Calculated properties

- CaSnGeCl6 (P42nm): r2SCAN+rVV10 Cl 3p orbital occupancy per atom 5.5, band center ε_3p − E_VBM of occupied Cl states -2.99 eV
- YCu2Te3 (C2/m): r2SCAN+rVV10 Y 4d orbital occupancy per atom 2.1, Cu 3d orbital occupancy per atom 9.8, normalized first moment of the occupied Cu 3d projected density of states about E_F -2.48 eV, Te 5s orbital occupancy per atom 1.8, normalized first moment of the occupied Te 5s projected density of states about E_F -10.99 eV, Te 5p orbital occupancy per atom 4.5
- La2Ag3Sn6 (Cmcm): r2SCAN Sn 5s orbital occupancy per atom 1.5, normalized first moment of the occupied Sn 5s projected density of states about E_F -7.32 eV, Sn 5p orbital occupancy per atom 2.8, normalized first moment of the occupied Sn 5p projected density of states about E_F -2.54 eV
- Tl2BiAsTe4 (P2/m): r2SCAN+rVV10 Tl 6s orbital occupancy per atom 1.9, band center ε_6s − E_VBM of occupied Tl states -5.30 eV, Tl 6p orbital occupancy per atom 1.2, Bi 6s orbital occupancy per atom 2.0, band center ε_6s − E_VBM of occupied Bi states -10.90 eV, Bi 6p orbital occupancy per atom 2.6
- ZnMnIn2O6 (R3): r2SCAN+U In 5p orbital occupancy per atom 0.7, band center ε_5p − E_VBM of occupied In states -3.29 eV, O 2p orbital occupancy per atom 5.0, band center ε_2p − E_VBM of occupied O states -2.38 eV
- TlGaHfBr6 (P-31c): r2SCAN+rVV10 Hf 5d orbital occupancy per atom 2.5, Br 4p orbital occupancy per atom 5.3, band center ε_4p − E_VBM of occupied Br states -2.44 eV
- USnCl6 (P-31c): r2SCAN+U U 6d orbital occupancy per atom 2.1, U 5f orbital occupancy per atom 2.7, band center ε_5f − E_VBM of occupied U states -1.12 eV, Sn 5s orbital occupancy per atom 1.9, band center ε_5s − E_VBM of occupied Sn states -4.89 eV, Sn 5p orbital occupancy per atom 1.2
- C8H6N6NiZn (C2/c): r2SCAN+rVV10 Zn 3d orbital occupancy per atom 9.9, band center ε_3d − E_VBM of occupied Zn states -5.45 eV, Ni 3d orbital occupancy per atom 8.6, band center ε_3d − E_VBM of occupied Ni states -1.59 eV, C 2p orbital occupancy per atom 2.6, band center ε_2p − E_VBM of occupied C states -4.60 eV
- CaZn7O8 (P3m1): r2SCAN Zn 3d orbital occupancy per atom 9.9, band center ε_3d − E_VBM of occupied Zn states -4.49 eV, O 2p orbital occupancy per atom 5.4, band center ε_2p − E_VBM of occupied O states -2.67 eV
- ThTe2At2 (C2/m): r2SCAN+rVV10 Th 6d orbital occupancy per atom 2.5, Th 5f orbital occupancy per atom 0.6, band center ε_5f − E_VBM of occupied Th states -1.19 eV, Te 5s orbital occupancy per atom 1.8, band center ε_5s − E_VBM of occupied Te states -10.38 eV, Te 5p orbital occupancy per atom 4.1
- LiEu2 (I4/mmm): r2SCAN Eu 5d orbital occupancy per atom 1.5, normalized first moment of the occupied Eu 5d projected density of states about E_F -0.86 eV, Eu 4f orbital occupancy per atom 6.9, normalized first moment of the occupied Eu 4f projected density of states about E_F -0.46 eV
- Ni4CuAl (P-1): r2SCAN Ni 3d orbital occupancy per atom 8.9, normalized first moment of the occupied Ni 3d projected density of states about E_F -1.93 eV, Cu 3d orbital occupancy per atom 9.7, normalized first moment of the occupied Cu 3d projected density of states about E_F -3.23 eV, Al 3p orbital occupancy per atom 2.6, normalized first moment of the occupied Al 3p projected density of states about E_F -4.31 eV
- Rh4Ir (I4/m): r2SCAN Rh 4d orbital occupancy per atom 8.1, normalized first moment of the occupied Rh 4d projected density of states about E_F -3.21 eV, Ir 5d orbital occupancy per atom 7.8, normalized first moment of the occupied Ir 5d projected density of states about E_F -3.67 eV
- Ru2ZnB (Cmcm): r2SCAN Ru 4d orbital occupancy per atom 7.4, normalized first moment of the occupied Ru 4d projected density of states about E_F -2.72 eV, Zn 3d orbital occupancy per atom 9.9, normalized first moment of the occupied Zn 3d projected density of states about E_F -7.12 eV, B 2p orbital occupancy per atom 2.4, normalized first moment of the occupied B 2p projected density of states about E_F -4.13 eV
- Sc3Pd2In (P4/mmm): r2SCAN In 5p orbital occupancy per atom 2.5, normalized first moment of the occupied In 5p projected density of states about E_F -2.53 eV
- NaV2SbO8 (C2/m): r2SCAN V 3d orbital occupancy per atom 2.9, band center ε_3d − E_VBM of occupied V states -2.96 eV, Sb 5s orbital occupancy per atom 0.6, band center ε_5s − E_VBM of occupied Sb states -7.97 eV, Sb 5p orbital occupancy per atom 1.0, band center ε_5p − E_VBM of occupied Sb states -4.94 eV
- Fe5B2As (I4/mcm): r2SCAN As 4p orbital occupancy per atom 3.9, normalized first moment of the occupied As 4p projected density of states about E_F -5.54 eV
- La2RhTe (R-3m): r2SCAN+rVV10 La 5d orbital occupancy per atom 2.0, normalized first moment of the occupied La 5d projected density of states about E_F -2.49 eV, La 4f orbital occupancy per atom 0.2, normalized first moment of the occupied La 4f projected density of states about E_F -2.09 eV, Rh 4d orbital occupancy per atom 8.4, normalized first moment of the occupied Rh 4d projected density of states about E_F -2.40 eV
- CaAuZnAl2 (I4mm): r2SCAN Au 5d orbital occupancy per atom 9.7, normalized first moment of the occupied Au 5d projected density of states about E_F -5.47 eV, Zn 3d orbital occupancy per atom 9.9, normalized first moment of the occupied Zn 3d projected density of states about E_F -7.54 eV, Al 3p orbital occupancy per atom 2.7, normalized first moment of the occupied Al 3p projected density of states about E_F -3.20 eV
- HfSe3 (hafnium triselenide) (P21/m): r2SCAN+rVV10 Hf 5d orbital occupancy per atom 2.8, Se 4p orbital occupancy per atom 4.3, band center ε_4p − E_VBM of occupied Se states -2.94 eV
- SbAs2 (C2/m): r2SCAN+rVV10 As 4p orbital occupancy per atom 3.2, normalized first moment of the occupied As 4p projected density of states about E_F -3.26 eV
- VNi4Pt (F-43m): r2SCAN V 3d orbital occupancy per atom 3.9, normalized first moment of the occupied V 3d projected density of states about E_F -2.22 eV, Ni 3d orbital occupancy per atom 8.8, normalized first moment of the occupied Ni 3d projected density of states about E_F -2.24 eV, Pt 5d orbital occupancy per atom 9.0, normalized first moment of the occupied Pt 5d projected density of states about E_F -3.74 eV
- LaRhCu (P-6m2): r2SCAN La 5d orbital occupancy per atom 2.1, normalized first moment of the occupied La 5d projected density of states about E_F -2.54 eV, La 4f orbital occupancy per atom 0.2, normalized first moment of the occupied La 4f projected density of states about E_F -1.89 eV, Rh 4d orbital occupancy per atom 8.5, normalized first moment of the occupied Rh 4d projected density of states about E_F -2.10 eV
- C12H11Br2NO4 (P-1): r2SCAN+rVV10 C 2p orbital occupancy per atom 2.6, band center ε_2p − E_VBM of occupied C states -4.90 eV, H 1s orbital occupancy per atom 0.7, band center ε_1s − E_VBM of occupied H states -4.78 eV, O 2p orbital occupancy per atom 4.5, band center ε_2p − E_VBM of occupied O states -3.27 eV